Simulation summary

Within rev-vdW-DF2, AlCp adsorbed on Al/Ir-terminated IrAl(110) is found to have a d_min(Al–Ir), adsorbate Al to surface Ir of 2.49 Å, a shortest bond from adsorbate Al to surface Al of 2.92 Å, a longest aluminum-carbon bond length in the adsorbate of 2.25 Å and a length of the longest C-C bond within the adsorbed species of 1.43 Å.